Simulation summary

Crystal & Case & Functional & Remark & Result \\
\hline
Sb substituting for one Ru atom at a depth of 0.7 Å in Ru(10-10) & Sb moves off-site on relaxation & BEEF-vdW on rescaled rev-vdW-DF2 geometries & the same calculation in rev-vdW-DF2 missed its lab check on pure metals & energy change on replacing one ruthenium atom with antimony drawn from gaseous SbH$_{3}$ less 3/2 H$_{2}$, the removed atom going to solid ruthenium -2.77 eV; segregation energy relative to the equivalent site 4.6 Å below the surface (negative if this site is favored) -2.28 eV \\
single Br_Si defect 0.6 Å beneath the Si-terminated (111) surface of C54-TiSi$_{2}$ & lattice parameters a < b < c, Br moves off the lattice site on relaxation & rev-vdW-DF2 & this method missed its lab check on pure metals; the clean surface is partly reconstructed & energy to replace one silicon atom with bromine, referred to gaseous HBr less half a molecule of H$_{2}$ and to solid silicon -0.90 eV; segregation energy relative to the equivalent site 4.4 Å below the surface (negative if this site is favored) -2.93 eV \\
In substituting for one Cu atom at a depth of 3.6 Å in Cu(100) & - & rev-vdW-DF2 & this method missed its lab check on pure metals & energy change on replacing one copper atom with indium drawn from gaseous InH$_{3}$ less 3/2 H$_{2}$, the removed atom going to solid copper -1.75 eV; segregation energy relative to the equivalent site 5.4 Å below the surface (negative if this site is favored) 0.00 eV \\
As in place of one Al atom 1.1 Å below the Al-terminated Al3Ta(110) surface & - & r²SCAN+rVV10 on rescaled rev-vdW-DF2 geometries & the same calculation in rev-vdW-DF2 missed its lab check on pure metals & energy change on replacing one aluminum atom with arsenic drawn from gaseous AsH$_{3}$ less 3/2 H$_{2}$, the removed atom going to solid aluminum -0.09 eV; segregation energy relative to the equivalent site 4.0 Å below the surface (negative if this site is favored) -0.45 eV \\
single Rh-for-Ir substitution in the uppermost atomic plane of Ir(111) & - & RPBE on rescaled rev-vdW-DF2 geometries & the same calculation in rev-vdW-DF2 missed its lab check on pure metals & Rh-for-Ir substitution energy vs. solid rhodium and iridium -0.13 eV; segregation energy relative to the equivalent site 4.4 Å below the surface (negative if this site is favored) -0.05 eV \\
N_Ni in NiAl(100) (Al-terminated, site depth 1.4 Å) & N moves off-site on relaxation & rev-vdW-DF2 & this method missed its lab check on pure metals; the clean slab may be magnetic & N-for-Ni substitutional energy with μ(N) = E(NH$_{3}$, gas) − (3/2)E(H$_{2}$, gas) and μ(Ni) = E(FM bulk Ni) per atom -0.20 eV \\
Sb in place of one Rh atom 4.0 Å below the Rh(110) surface & - & rev-vdW-DF2 & this method missed its lab check on pure metals & energy change on replacing one rhodium atom with antimony drawn from gaseous SbH$_{3}$ less 3/2 H$_{2}$, the removed atom going to solid rhodium -1.84 eV; segregation energy relative to the equivalent site 5.2 Å below the surface (negative if this site is favored) -0.08 eV \\
one Mg atom replacing one Si atom 0.4 Å under the Si-terminated (10-12) face of NbSi$_{2}$ & - & r²SCAN+rVV10 on rescaled rev-vdW-DF2 geometries & the same calculation in rev-vdW-DF2 missed its lab check on pure metals & Mg-for-Si substitution energy vs. solid magnesium and silicon 0.62 eV; segregation energy relative to the equivalent site 4.1 Å below the surface (negative if this site is favored) -1.04 eV \\
Zn substituting for one Mo atom 2.3 Å beneath the stepped Mo(321) surface & - & RPBE on rescaled rev-vdW-DF2 geometries & the same calculation in rev-vdW-DF2 missed its lab check on pure metals & Zn-for-Mo substitution energy vs. solid zinc and molybdenum 0.70 eV; segregation energy relative to the equivalent site 4.0 Å below the surface (negative if this site is favored) 0.13 eV \\
one hydrogen atom incorporated on the nickel sublattice of NiSi at 0.5 Å below the Ni/Si-terminated (111) face & axes b < a < c, H sits at the side of the vacancy, whose formation is included & RPBE on rescaled rev-vdW-DF2 geometries & the same calculation in rev-vdW-DF2 missed its lab check on pure metals; metastable, as the impurity lies lower away from the site & substitution energy (H taken from gaseous ½ H2, Ni returned to ferromagnetic solid Ni) 1.46 eV; segregation energy relative to the equivalent site 4.0 Å below the surface (negative if this site is favored) -1.04 eV \\
single Mg-for-Pd substitution in the uppermost atomic plane of Pd(100) & - & BEEF-vdW on rescaled rev-vdW-DF2 geometries & the same calculation in rev-vdW-DF2 missed its lab check on pure metals & Mg-for-Pd substitution energy vs. solid magnesium and palladium -1.97 eV; segregation energy relative to the equivalent site 3.9 Å below the surface (negative if this site is favored) 0.20 eV \\
O in place of one Si atom 1.9 Å below the Si-terminated TaSi2(10-12) surface & O relaxes off the site & RPBE on rescaled rev-vdW-DF2 geometries & the same calculation in rev-vdW-DF2 missed its lab check on pure metals & ΔE for host + H$_{2}$O(g) → host with O replacing one Si + H$_{2}$(g) + Si(s) 1.76 eV; segregation energy relative to the equivalent site 4.2 Å below the surface (negative if this site is favored) -1.28 eV \\